Computed values

am-SiO2 with a surface OH concentration of 4.1 per nm², C atom (in a molecule with no bond to the surface; bonded to H and 2 C) of intact adsorbed acetylacetone (enol), coverage 0.69 per nm²; HSE06 ΔSCF on r2SCAN+rVV10 geometries (remark: its lab check passed, but had no case like this; one small patch, and a learned potential made the glass; the surface is metastable, as it has a lower form); core-level C 1s binding energy (from the vacuum level of the adsorbate-free surface, calibrated to one measured line) 290.07 eV